Calculated properties

bare Ge(100), with buckled dimers (p(2×2)), surface Ge atom (bonded to 3 Ge, and to Si of the adsorbate; 0.5 Å below the adsorbate-free surface's top heavy atom) beside reacted SiH2I2 (split into H2ISi (on Ge) and I (on Ge)), coverage 0.78 per nm² by r2SCAN ΔSCF on r2SCAN+rVV10 geometries (remark: its lab check passed, but had no case like this; a 3p hole stands in for the 3d one; other products may be lower) -> Ge 3d5/2 binding energy (referenced to the vacuum level of the adsorbate-free surface, calibrated to one measured line) 33.99 eV, Ge 3d5/2 chemical shift referenced to the substrate's own Ge 3d5/2 line 0.19 eV, Ge 3d5/2 BE shift from the substrate line (initial-state part only) 0.11 eV, Ge 3d5/2 XPS shift due to final-state effects, measured from the substrate's own peak 0.08 eV